{"formula": "C3H6Se", "sg": "P2_1/c, monoclinic", "xc": "r2SCAN+D4", "formation energy [eV/atom]": -0.10}
{"formula": "Ag7AuIn2Sb", "sg": "Cm, monoclinic", "xc": "r²SCAN", "D_calc [g/cm³]": 10.40, "mean nearest-neighbor separation [angstrom]": 2.921, "lattice parameter a [angstrom]": 15.28, "unit-cell parameter b [angstrom]": 4.144, "c-axis length [angstrom]": 6.844, "∠(a, c) of the conventional cell [degrees]": 106.2}
{"formula": "Pb6Se5Te", "sg": "C2/m, monoclinic", "case": "at 2 GPa", "xc": "GGA-PBEsol", "mean atomic volume [Å^3/atom]": 28.1}
{"formula": "Mo2SnS6", "sg": "P3m1", "xc": "TASK", "remark": "doubtful: the gap is so narrow that the bands may be inverted", "electron effective mass m* [m_0]": 0.76}
{"formula": "Hf2PdAs4", "sg": "P-4m2, tetragonal", "xc": "HSE", "remark": "doubtful: it includes the strain energy of another functional's geometry", "formation energy [eV/atom]": -0.83}
{"formula": "Hf6TlGaN", "sg": "F-43m", "xc": "GGA-PBEsol", "formation energy [eV/atom]": -0.53}
{"formula": "C10H8Br2Cl2As2Pt", "sg": "P-1, triclinic", "xc": "rev-vdW-DF2", "remark": "doubtful: it includes the strain energy of another functional's geometry", "formation energy [eV/atom]": 0.02}
{"formula": "Ru3Co2Rh3", "sg": "Pmm2, orthorhombic", "case": "at 7.5 GPa", "xc": "GGA-PBEsol", "longest Ru bond length in the first coordination shell [angstrom]": 2.646, "volume strain ε_V [%]": -2.370}
{"formula": "FeMnPtAu5", "sg": "Pmm2", "xc": "optB88-vdW", "electronic density of states near the Fermi level (within about 0.2 eV) [states/eV per atom]": 0.664, "spin polarization near the Fermi level [%]": -56.28, "largest local magnetic moment (spin contribution) [μB]": 3.757}
{"formula": "gamma-Ge3N4", "sg": "Fd-3m", "case": "-0.8% biaxial strain in the (110) plane", "xc": "GGA-PBEsol", "mean atomic volume [Å^3/atom]": 9.8}
{"formula": "FePd2Ni", "sg": "P2/m, monoclinic", "xc": "AM05", "net spin moment [Bohr magnetons per atom]": 1.10}
{"formula": "CoPdO3", "sg": "R3c, rhombohedral", "case": "100% unlike-species pairs, R3 ordering", "xc": "RPA@r2SCAN", "relative energy vs. R-3 ordering [meV atom⁻¹]": 16.52}